Computed values

* WN in Pm-3m, interstitial Rh: optB86b-vdW on r²SCAN geometries (remark: not checked against measurements) heat of solution of Rh from bulk rhodium 2.42 eV